- PdCo$_{2}$SiO$_{4}$ [Fmm2]: r2SCANh largest atomic spin magnetic moment 2.611 μB
- Ag2CoSiTe4 [I-42m], +1.6% biaxial strain in the (001) plane: mBEEF largest atomic spin magnetic moment 2.312 μB